Simulation summary

clean GaN(0001)-2×2 with Ga adatoms, neutral S atom on N's site, 1.05 nm² cell by HSE06-D3(BJ)//r2SCAN+rVV10 (remark: r2SCAN+rVV10 missed its lab check; may include the trapping of the dopant's carrier; the polar slab has an unscreened field) → segregation energy, 6th atomic layer → 2nd atomic layer (negative = favourable) -1.79 eV, fourth-layer segregation energy, referenced to the sixth layer, negative if favourable -0.49 eV
clean GaAs (111)B substrate with the (2×2) surface structure, neutral B atom on Ga's site, lateral cell area of 1.66 nm² by r2SCAN+rVV10 (remark: this method missed its lab check) → segregation energy, 6th atomic layer → 2nd atomic layer (negative = favourable) -0.52 eV, fourth-layer segregation energy, referenced to the sixth layer, negative if favourable 0.12 eV
adsorbate-free AlSb(110), neutral Ge atom on Al's site, lateral cell area of 1.61 nm² by RPBE//r2SCAN+rVV10 (remark: r2SCAN+rVV10 missed its lab check; its electronic state is in doubt) → segregation energy, 6th atomic layer → 2nd atomic layer (negative = favourable) -0.08 eV